Formula & Symmetry & Case & Method & net magnetization [μB/atom] \\
\hline
NbFeBa₂O₆ & P4/mmm & at a pressure of 7.5 GPa & PBEsol+U & 0.5 \\
Ni₂Fe₄Mo₆C & Fd3̄m & - & DFT (PBE) & 0.5 \\
Hf₂MoTi & Fm3̄m & - & DFT (r2SCAN) & 0.0 \\
GaAuFe₂ & P4/mmm & at the lattice parameters of Re₂AuGa & vdW-DF-cx & 1.2 \\